Task: estimate the HISS + transition-state theory with r2SCAN prefactors result for amorphous indium gallium zinc oxide (In:Ga:Zn = 2:3:1 in atomic ratio) with interstitial hydrogen (174-atom sample no. 3) (remark: a learned potential made the glass; the activation energy is too high, to judge by measurements; the highest saddle's energy is only estimated).
Answer: activation energy E<sub>a</sub> for diffusion of the defect with charge +1 between 100 and 400 °C 1.24 eV and log₁₀(D₀ / cm² s⁻¹) for charge state +1, 100–400 °C -1.1

Task: estimate the r2SCAN + transition-state theory result for interstitial H in amorphous In2O3 (180-atom sample no. 5) (remark: a learned potential made the glass; the activation energy is too high, to judge by measurements).
Answer: activation energy E<sub>a</sub> for diffusion of the defect with charge +1 between 100 and 400 °C 1.24 eV and log₁₀(D₀ / cm² s⁻¹) for charge state +1, 100–400 °C -1.2

Q: What does DD-PBE0 + transition-state theory with r2SCAN prefactors give for interstitial H in amorphous In-Ga-Zn oxide (In:Ga:Zn = 2:1:1) (mean over samples) (remark: a learned potential made the glass; the activation energy is too high, to judge by measurements)?
A: The activation energy E<sub>a</sub> for diffusion of the defect with charge +1 between 100 and 400 °C is 1.29 eV.

Task: estimate the DD-PBE0 + transition-state theory with r2SCAN prefactors result for oxygen vacancy (V_O) in amorphous indium zinc oxide with In:Zn = 1:3 (153-atom sample no. 5) (remark: a learned potential made the glass; not checked against measurements).
Answer: activation energy E<sub>a</sub> for diffusion of the defect with charge +2 between 100 and 400 °C 1.17 eV and log₁₀(D₀ / cm² s⁻¹) for charge state +2, 100–400 °C -0.4

Q: What does HSE06 + transition-state theory with r2SCAN prefactors give for low-density a-InGaZnO<sub>4</sub> containing one V_O, ρ = 5.24 g cm⁻³ (168-atom sample no. 6) (remark: a learned potential made the glass; not checked against measurements; corrected for the glass's own relaxation)?
A: The activation energy E<sub>a</sub> for diffusion of the defect with charge +2 between 100 and 400 °C is 1.79 eV and the log₁₀(D₀ / cm² s⁻¹) for charge state +2, 100–400 °C is -0.3.

Task: estimate the HISS + transition-state theory with r2SCAN prefactors result for amorphous indium gallium zinc oxide (In:Ga:Zn = 1:3:6 in atomic ratio) with interstitial hydrogen (154-atom sample no. 2) (remark: a learned potential made the glass; the activation energy is too high, to judge by measurements).
Answer: activation energy E<sub>a</sub> for diffusion of the defect with charge +1 between 100 and 400 °C 1.30 eV and log₁₀(D₀ / cm² s⁻¹) for charge state +1, 100–400 °C -0.7

Q: What does HSE06 + transition-state theory with r2SCAN prefactors give for oxygen vacancy (V_O) in amorphous indium gallium zinc oxide with In:Ga:Zn = 10:1:1 (177-atom sample no. 2) (remark: a learned potential made the glass; not checked against measurements; the highest saddle's energy is only estimated)?
A: The activation energy E<sub>a</sub> for diffusion of the defect with charge +2 between 100 and 400 °C is 1.34 eV and the log₁₀(D₀ / cm² s⁻¹) for charge state +2, 100–400 °C is -1.8.

Q: What does DD-PBE0 + transition-state theory with r2SCAN prefactors give for H interstitial in amorphous Ga-Zn-O (Ga:Zn = 1:5) (150-atom sample no. 2) (remark: a learned potential made the glass; the activation energy is too high, to judge by measurements)?
A: The activation energy E<sub>a</sub> for diffusion of the defect with charge +1 between 100 and 400 °C is 1.29 eV and the log₁₀(D₀ / cm² s⁻¹) for charge state +1, 100–400 °C is -1.2.

Task: estimate the HISS + transition-state theory with r2SCAN prefactors result for amorphous indium gallium zinc oxide (In:Ga:Zn = 1:2:1 in atomic ratio) with interstitial hydrogen (171-atom sample no. 3) (remark: a learned potential made the glass; the activation energy is too high, to judge by measurements).
Answer: activation energy E<sub>a</sub> for diffusion of the defect with charge +1 between 100 and 400 °C 1.34 eV and log₁₀(D₀ / cm² s⁻¹) for charge state +1, 100–400 °C -0.7

Task: estimate the HISS + transition-state theory with r2SCAN prefactors result for interstitial H in amorphous In-Ga-Zn oxide (In:Ga:Zn = 3:1:1) (168-atom sample no. 7) (remark: a learned potential made the glass; the activation energy is too high, to judge by measurements).
Answer: activation energy E<sub>a</sub> for diffusion of the defect with charge +1 between 100 and 400 °C 1.27 eV and log₁₀(D₀ / cm² s⁻¹) for charge state +1, 100–400 °C -1.2

Q: What does HSE06 + transition-state theory with r2SCAN prefactors give for H interstitial in amorphous Ga-Zn-O (Ga:Zn = 1:1) (162-atom sample no. 8) (remark: a learned potential made the glass; the activation energy is too high, to judge by measurements)?
A: The activation energy E<sub>a</sub> for diffusion of the defect with charge +1 between 100 and 400 °C is 1.06 eV and the log₁₀(D₀ / cm² s⁻¹) for charge state +1, 100–400 °C is -1.8.

Task: estimate the HSE06 (relaxed in HSE06) + transition-state theory with r2SCAN prefactors result for an O vacancy in amorphous In-Ga oxide (In:Ga = 1:2) (180-atom sample no. 4) (remark: a learned potential made the glass; not checked against measurements; corrected for the glass's own relaxation).
Answer: activation energy E<sub>a</sub> for diffusion of the defect with charge +2 between 100 and 400 °C 1.20 eV and log₁₀(D₀ / cm² s⁻¹) for charge state +2, 100–400 °C -1.6